First-principles data

| Crystal | Symmetry | Case | Theory | Remark | lg D of the migrating defect in the [100] direction (a axis), D in cm² s⁻¹, 300 °C |
|---|---|---|---|---|---|
| monoclinic Mo3Al8 | C2/m | V_Al–V_Mo complex, beta = 101° | PBEsol + transition-state theory with r2SCAN vibrations | the same calculation in r2SCAN missed its lab check on diffusion in compounds; a lower path may exist; the path runs obliquely to this direction | -34.1 |